DFT results

strontium magnesium tantalum oxide Sr2MgTaO6 (space group #225) | r2SCAN | minimum Ta–O interatomic distance 1.97 Å | minimum Mg–O interatomic distance 2.03 Å | minimum Sr–O interatomic distance 2.83 Å